Simulation summary

We ran a learned potential (on structures that it relaxed and DFT didn't) on rhombohedral CsSrF<sub>3</sub> (R-3c) (ion: F, by: vacancy, directions: 1) and found that its F vacancy migration barrier along the lowest-energy path (machine-learning potential) is 0.38 eV.